| Compound | System | Functional | Remark | Result |
|---|---|---|---|---|
| reaction [NbO(OH)₃(H₂O)₂] + C₅H₈O₂ ⇌ [NbO(C₅H₇O₂)(OH)₂(H₂O)] + 2 H₂O in aqueous solution | ligand, in any protonation state: acetylacetonate | ωB97M-V/SMD//B3LYP-D4 with 12 explicit outer waters plus a DLPNO-CCSD(T) correction found without them | not checked against measurements, and ωB97M-V/SMD's mean absolute error on binding constants is 1.8 log units | log K value for the reaction at 25 °C 6.0 |
| amorphous multicomponent oxide with In, Ga and Zn cations in a mole ratio of 1:4:1 | In atom (neighbours O at 2.03, 2.05, 2.08, 2.34 and 2.42 Å; nearest metal Ga at 3.02 Å; 4.96 Å from the defect) at an O vacancy (charge +1; the missing O was bonded to 1 Ga and 2 Zn; nearest metals Ga at 1.8 Å, Zn at 2.0 Å, Zn at 2.3 Å, Ga at 3.2 Å and Ga at 3.5 Å) | HSE06 on r²SCAN geometries | a learned potential made the glass; this form is never the stable one in HSE06 | s-like net spin within the atom's PAW radius 0.005 electrons; atomic p spin population (PAW sphere) 0.003 electrons; d contribution to the atomic spin moment inside the PAW sphere 0.001 electrons |
| Cl/GaAs(110) with 3.0 Cl atoms nm⁻² adsorbed on the originally clean surface | reaction 1/2 Cl2(g) → Cl(surface), periodic surface cell, 1.35 nm² in area | HSE06//r²SCAN+rVV10 | r2SCAN+rVV10 missed its lab check on metals; a rebuilt layer, which a real surface needn't reach | ΔEr averaged over coverage from 0 to this value -1.60 eV; average reaction energy from 1.5 per nm² to this coverage -1.73 eV |
| zircon-type hafnium orthosilicate | Al_Si, charge -1, D2d symmetry, atom: the defect's Al, with 4 O as neighbours | r²SCAN | - | on-site force constant along the stiffest axis (all other atoms fixed) 45.2 eV/Å²; second-largest eigenvalue of the single-atom Hessian (all other atoms frozen) 26.2 eV/Å²; self-force constant along the softest principal axis with the rest of the lattice frozen 26.2 eV/Å² |
| clean Co(0001) | B atom (in BCl; bonded to Cl, and to 3 Co of the surface) of reacted BCl3 (split into BCl (on Co) and 2 × Cl (on Co)), surface coverage 1.19 nm⁻² | r²SCAN+rVV10 | other products may be lower | boron–chlorine bond length 1.73 Å; shortest B–Co bond length to the surface 1.99 Å; longest B–Co bond length to the surface 2.02 Å; z − z(top heavy atom of the adsorbate-free surface) 1.5 Å |
| (111) surface of silicon with one Cl atop every top-layer Si atom | etch step (*Si)3SiCl + Cl(g) → (*Si)2SiCl2 + *Si• (Cl• breaking the Si-Si back bond), periodic surface cell, 1.15 nm² in area | RPBE//r²SCAN+rVV10 | not checked against measurements; without the halogen atom's spin-orbit coupling | E_ads of the reactant prior to reaction (more negative = stronger binding) -0.16 eV; ΔE from the separated reactants to the product 0.41 eV |
| Rb–Y pair (neutral atoms, isolated) | for the lowest-energy unrestricted determinant found | scalar-relativistic r²SCAN | - | N↑ − N↓ at 2 Å separation 2; N↑ − N↓ at 2.2 Å separation 2; N↑ − N↓ at 2.4 Å separation 2; N↑ − N↓ at 2.6 Å separation 2; N↑ − N↓ at 2.8 Å separation 2; N↑ − N↓ at 3 Å separation 2 |
| scandium on the lithium sublattice at the 180-degree (112̄0) domain wall in R3c-phase LiNbO₃ | Y-type domain wall, defect charge +2, position (0.25, 0.25, 0.25) referred to the paraelectric parent's rhombohedral cell, one defect per 82 Å² in the wall plane | PBEsol on r²SCAN+rVV10 geometries | not checked against measurements; uncorrected for its images' field, which can attract the wall | defect-to-DW binding energy (positive means attraction) 0.017 eV; magnitude of the energy change of the defect from one domain to the other 0.000 eV |